## ScF3(100) at its sixfold site, reaction Sc* + TMEDA(g) → Sc(TMEDA)* (TMEDA = tetramethylethylenediamine) at a top Sc atom (originally bonded to 6 F), 1.62 nm² cell
rev-vdW-DF2//r2SCAN+rVV10 results
remark: not checked against measurements
reaction energy of the ligand's uptake: -2.22 eV

## ZnSnO$_3$ glass, reaction Sn-O + H2 → Sn-H + H-O of one molecule with one Sn-O bond, final state for a typical Sn–O bond (2.09 Å), Sn coordinated by 6 O, leaving O coordinated by 2 Sn and 1 Zn, angles to the bond 98° and 108°
r2SCAN+rVV10 results
remark: a learned potential made the glass; other bonds change too; reducing the cations instead may be far more favourable
partial charge of the attacked tin from Bader analysis: 2.30 e
partial charge (Bader) on the leaving O: -1.31 e
Bader charge q of the attacking H from the incoming molecule: -0.30 e
transferred-H Bader charge: 0.58 e

## gas-phase dissociation CrO2(NMe2)2 → CrO(NMe2)2 + O
ωB97M-V//ωB97X-D3(BJ) results
remark: not checked against measurements; the double hybrid and the other functionals disagree
BDE(0 K): 4.55 eV

## tetragonal strontium titanate, Cr at the Ti position, total magnetic moment 0 μB for q = +2 and 1 μB for q = +1
DFT (r2SCAN) results
remark: the same atoms are lower as another defect; depends on the cell's size; the host itself traps this carrier about as well; may include a distortion of the host itself; this method missed its lab check
(2+/+) defect level above the top of the valence band: 0.45 eV
(2+/+) defect level below the bottom of the conduction band: 1.86 eV

## bare Ta(110), Zn atom (in C2H5Zn; bonded to C, and to 3 Ta of the surface) of reacted ZnEt2 (split into C2H5Zn (on Ta) and C2H5 (on Ta)), coverage 0.81 per nm²
PBEsol ΔSCF on r2SCAN+rVV10 geometries results
remark: its lab check passed, but had no case like this; its calibration, in a metal, may not carry over; other products may be lower
BE(Zn 2p3/2) relative to the Fermi edge with single-line experimental calibration: 1021.13 eV

## polar orthorhombic (Pca21) ZrO2 with Sr on 6.25% of the cation sites and compensating vacancies on 3.12% of the O sites, (001) film at -2% biaxial strain, one quasi-random Zr30Sr2O62 cell, lowest unconstrained path found for polarization reversal in 32 formula units
DFT (r2SCAN) results
remark: not checked against measurements; the path passes a structure below both polar states
ferroelectric switching energy barrier: 11.3 meV per formula unit

## oxygen vacancy (V_O) in the vicinity of the Al$_2$O$_3$/Si(001) interface, interface 2 (bottom Si(001) face against a-Al$_2$O$_3$), d = 5.3 Å into the Al$_2$O$_3$, site bonded to 3 Al atoms
hybrid DFT (HSE06) results
remark: one site in one model
total spin magnetization in charge state 0: 0.00 Bohr magnetons
shortest Al-Al distance across the vacancy in charge state 0: 3.11 Å

## HfO$_2$-on-germanium system with (001) substrate orientation, O atom (bonded to 1 P at 1.69 Å, 1 Ge at 1.93 Å and 1 Hf at 2.30 Å; bonded to the added P; 0.1 Å into the amorphous HfO2 from the interface) at a Ge dangling bond (backed by two Ge and one O) with P in place of the Ge (charge 0; 0.3 Å into the Ge from the interface) in a stack
r2SCAN ΔSCF on HSE06 geometries results
remark: atoms' shifts narrowly missed their lab check; one small model of the interface; includes a wider rearrangement of the stack
ΔBE(O 1s) vs. the interior mean of defect-free amorphous HfO$_2$: 2.38 eV